Computed values

a free-standing (001) slab of polar orthorhombic (Pca21) ZrO2 with 6 cation layers (c-axis polarization, 1×2 cell (53 Å²) containing 1 O vacancy and 2 Gd in place of Zr, the dopants in the outermost cation plane on the P+ side, with 2 OH⁻ adsorbed on P+ and 2 H⁺ on P−) was studied in LDA on r²SCAN+rVV10 geometries (remark: not checked against measurements; includes a lasting rearrangement of the host; sensitive to the arrangement of H), where its doping-induced change in the vacuum level difference (positive polar surface minus negative polar surface) equals 0.06 eV.
Within PBEsol on r²SCAN+rVV10 geometries, a free-standing (101) film of 6 cation layers cut from tetragonal (P42/nmc) HfO2 (indexed on a 3.6 × 3.6 × 5.2 Å cell, with 2 H2O taken up on each face, doped with 2 Gd for Hf and 1 O vacancy per 45 Å² cell, dopants in the second cation layer at the face with the lower vacuum level before doping) (remark: not checked against measurements; sensitive to the arrangement of H) is found to have a ΔE_vac(doped) − ΔE_vac(undoped), both taken as the originally higher-E_vac face minus the originally lower one of 1.10 eV.
Within r²SCAN+rVV10, a free-standing (001) slab of polar orthorhombic (Pca21) HfO2 with 6 cation layers (polar axis c, 1×2 cell, with 2 × (OH⁻ added on the positive face and H⁺ added on the negative face), doped with 2 N for O and 1 O vacancy per 52 Å² cell, dopants in the outermost cation layer at the polarization's positive face) (remark: not checked against measurements; includes a lasting rearrangement of the host; sensitive to the arrangement of H) is found to have a doping-induced change in the vacuum level difference (positive polar surface minus negative polar surface) of 0.16 eV.
Within LDA on r²SCAN+rVV10 geometries, a free-standing (111) slab of polar orthorhombic (Pca21) HfO2 with 6 cation layers (polar axis c, 1 OH⁻ on the positive face and 1 H⁺ on the negative face, with 2 Y for Hf and 1 O vacancy per 45 Å² cell, dopants in the outermost cation layer at the negative face) (remark: not checked against measurements; includes a lasting rearrangement of the host; sensitive to the arrangement of H) is found to have a doping-induced change in the vacuum level difference (positive polar surface minus negative polar surface) of 0.95 eV.